With rMGGAC, we obtain for Ba1 F1 Se2 Y1 (space group P4/mmm, tetragonal) an average electron effective mass of 0.37 m_e. Calculations on Al3 As1 Ga3 P5 (space group P3m1, trigonal) with WC yield an average electron effective mass of 0.30 m_e. With HSE06 hybrid DFT, we obtain for BiSnSbTe4 (space group R3m) an average electron effective mass of 0.14 m_e. Calculations on Ga4Al4TeSe7 (space group P3m1) with optPBE-vdW yield an average electron effective mass of 0.15 m_e. With r2SCAN meta-GGA, we obtain for Cs4Ag2PAs (space group Amm2) (remark: doubtful) an average electron effective mass of 0.40 m_e. Calculations on Al1 B2 N2 P1 (space group I-4m2, tetragonal) with DFT-LDA yield an average electron effective mass of 0.35 m_e. Calculations on Au1 Lu1 O1 S1 (space group Cmme, orthorhombic) with DFT (PBEsol) (remark: doubtful: the gap is so narrow that the bands may be inverted) yield an average electron effective mass of 0.59 m_e. With DFT (PBEsol), we obtain for Ca3 F2 Si1 (space group Cmcm, orthorhombic) (remark: doubtful) an average electron effective mass of 0.53 m_e. With DFT-LDA, we obtain for ordered PbZnSe1.5Te0.5 (space group Cm, monoclinic) (remark: doubtful) an average electron effective mass of 0.21 m_e. Calculations on Rb2SnCl2I4 (space group C2/m) with DFT (PBEsol) yield an average electron effective mass of 0.37 m_e. With DFT (PBEsol), we obtain for Cd1 Pb2 S1 Te2 (space group P-3m1, trigonal) (remark: doubtful: the gap is so narrow that the bands may be inverted) an average electron effective mass of 0.19 m_e. With DFT (PBEsol), we obtain for Ca1 Mg2 P2 (space group P-3m1, trigonal) an average electron effective mass of 0.39 m_e. Calculations on Ca2 I2 Te1 (space group R-3m, rhombohedral) with optB88-vdW yield an average electron effective mass of 0.68 m_e. Calculations on Al1 Mg2 Nb1 O6 (space group Fm-3m, cubic) with N12-SX yield an average electron effective mass of 0.38 m_e. With optB88-vdW, we obtain for ordered Rb0.5Na0.5LiS (space group P4mm, tetragonal) an average electron effective mass of 0.35 m_e. Calculations on Au1 Cu1 Ga2 S4 (space group I-4, tetragonal) with HLE17 yield an average electron effective mass of 0.18 m_e.